HSE predicts that LaPtF$_{7}$ in P2$_{1}$/c has a theoretical bandgap of 4.8 eV. HSE predicts that Cs$_{2}$Cu$_{2}$ZrSe$_{4}$ in C222 has a theoretical bandgap of 2.6 eV. r²SCAN gives Na$_{2}$AgRhO$_{4}$ in P2/m a theoretical bandgap of 0.0 eV. r²SCAN gives ScZnInSn in Pmmm a theoretical bandgap of 0.0 eV. GW (G0W0@r²SCAN) gives double perovskite Ca$_{2}$CrSbO$_{6}$ a theoretical bandgap of 3.2 eV. r²SCAN gives Zr$_{4}$Mo$_{2}$Sn$_{3}$C$_{3}$ in C2/c a theoretical bandgap of 0.0 eV. HSE gives CsTl$_{2}$NpBr$_{8}$ in P2/m a theoretical bandgap of 0.2 eV. r²SCAN+rVV10 gives C$_{10}$H$_{11}$FINO$_{2}$ in P$\bar{1}$ a theoretical bandgap of 3.0 eV. HSE gives Li$_{4}$Tb$_{3}$SbS$_{8}$ in R$\bar{3}$m (remark: 4f levels left out) a theoretical bandgap of 2.2 eV. HSE predicts that EuCoGeN in P4/nmm has a theoretical bandgap of 0.0 eV. r²SCAN gives Nb$_{6}$FeP$_{2}$ in P$\bar{6}$2m a theoretical bandgap of 0.0 eV. HSE gives wurtzite BeTe in P6$_{3}$mc a theoretical bandgap of 2.9 eV. As measured, BeTe (F-43m) has a band gap of 2.8 eV.